Computed values

SiO2 on the basal planes of 4H-SiC, Si atom (bonded to 3 C at 1.90 to 1.91 Å and 1 Si at 2.59 Å; 2.8 Å from the defect's centre; 0.5 Å into the 4H-SiC from the interface at the Si face (0001) of 4H-SiC) at an O vacancy with added 2 H (charge +2; 1.2 Å into the amorphous SiO2 from the interface at the Si face (0001) of 4H-SiC) in a stack by HSE06 ΔSCF (remark: atoms' shifts narrowly missed their lab check; one small model of the interface; the passivant doesn't stay bonded at the defect; the frozen core made Si's shifts 12% too large in test molecules) => Si 2p binding energy shift with respect to the average in the interior of defect-free 4H-SiC 1.27 eV